Computed values

At the r2SCAN level, solute H at the Σ9 (111)/(-1-15) asymmetric grain boundary ([1-10] tilt axis) in fcc copper (most stable interstitial site, one solute atom per 1.00 nm²) (remark: this method missed its lab check) shows a solute binding energy relative to an interstitial site in bulk Cu, negative if bound of -0.12 eV.